Computed values

When BaHfS2Se in P4/mmm, No. 123 is calculated with r²SCAN+rVV10, the ΔEf is -2.04 eV/atom. We ran r2SCAN on NiRh4V5 in Pmmm, No. 47 and found that its V/N is 13.2 Å3/atom. We ran r2SCAN on Ca19In8N7 in Fm-3m, No. 225 and found that its Vzz at the In nucleus is 3.35 ×10²¹ V/m², its In quadrupolar asymmetry parameter ηQ is 0.00, its In NQCC (absolute value) is 62.5 MHz and its highest In NQR frequency is 10.4 MHz. We ran r2SCAN on Al7Co2Fe2 in C2/m, No. 12 and found that its bulk modulus is 137 GPa.